First-principles data

1. neodymium iridium silicide NdIrSi3 (space group I4mm), (1 0 0) slab, 8.4 Å film: PBEsol surface energy 1.5 J/m²
2. NiAgCu2 (space group R3m), (11-20) surface, 5.3 Å film: EAM (force field) surface energy 1.4 J/m²